Simulation summary

1. ZnAl2TiN4 (#160): hybrid DFT (HSE06) volume 10 Å³/atom
2. KLiS2O7 (#5): DFT (r2SCAN) volume 15 Å³/atom